First-principles data

Q: What does r²SCAN+rVV10 give for non-polar orthorhombic HfO₂ (space group Pbcn) with substitutional molybdenum at 12.5% of cation sites and charge-compensating vacancies at 6.25% of cation sites (stress-free, one quasi-random Hf26Mo4O64 cell) (remark: not checked against measurements)?
A: The shortest edge of the pseudocubic cell is 4.870 Å, the middle edge of the pseudocubic cell is 5.183 Å and the longest edge of the pseudocubic cell is 5.702 Å.